Simulation summary

LAK predicts that B2 NiAl in Pm-3m (remark: not checked against measurements) has a ρλ at constant λ of 7.30 ×10⁻¹⁶ Ω m². r2SCAN predicts that Ag at the (10-11)[1-210] symmetric tilt grain boundary in hcp Ru (one solute atom per 0.66 nm²) (remark: only its sign was checked against measurements) has a Rice-Wang change in cleavage work per impurity atom (negative when embrittling), impurity left in place on cleavage of -1.41 eV and a change in ideal work of separation per area, solute remaining where cleavage leaves it of -0.34 J/m^2. rev-vdW-DF2 predicts that the C(CHC)CCCHCHCH ring adsorbed on Mo(321) has a nearest surface Mo distance from adsorbate C of 2.05 Å and a maximum C-C bond length within the adsorbate of 1.48 Å. harmonic transition-state theory on RPBE//rev-vdW-DF2 predicts that the reaction Ir(CH2CHCH2)* → Ir(CH2CHCH)* + H* on Ir(111) has a log10 of the rate constant of the forward reaction in s⁻¹ at 200 °C of 0.8, a log10 of the rate constant of the forward reaction in s⁻¹ at 300 °C of 2.8, a log10 of the rate constant of the forward reaction in s⁻¹ at 400 °C of 4.2 and a log₁₀(k_−1/s⁻¹), reverse step, per site with θ = 1 for each reacting adsorbate, T = 300 °C of 7.6. HSE06 on r2SCAN geometries gives the 42 In atoms in a-In–Ga–Zn–O with cation ratio In:Ga:Zn = 3:1:1 (pristine structure from quench run 1) (remark: such values missed their lab check, which had only other elements; a learned potential made the glass) a ¹¹⁵In C_Q magnitude averaged over all sites of 197 MHz, a mean absolute value of C_Q (e²qQ/h) for ¹¹⁵In in the 21 InO5 polyhedra of 192 MHz and a mean absolute value of C_Q (e²qQ/h) for ¹¹⁵In in the 20 InO6 polyhedra of 194 MHz. r2SCAN predicts that GaAs (gallium arsenide) in F-43m (under uniaxial tension along [210], all other stress components relaxed) has a ΔV/V_0 at 30% tensile strain of 9.0 %. PBE0-D3(BJ)//ωB97X-D3(BJ) predicts that the gas-phase dissociative electron attachment e⁻ + Mo(EtCp)(CO)(NO) → Mo(EtCp)(CO) + NO⁻ (remark: not checked against measurements) has a 0 K thermochemical threshold energy of 3.14 eV. ωB97M-V/SMD//B3LYP-D4 predicts that the second intermediate in the aqueous oxidation of the In-N bond of In(OH)2(H2O)-NH2 (a cluster model of InN) by Br2 (3 further explicit waters, etchant at 1 mol/L, multistep oxidation; at this point: with the bond whole and no new group other than water on the metal after the oxidant has split) has a WBI(In–N_leaving) of 0.28, a central In atomic charge (IAO) of 1.55 e and an IAO partial charge of the leaving nitrogen atom of -0.69 e.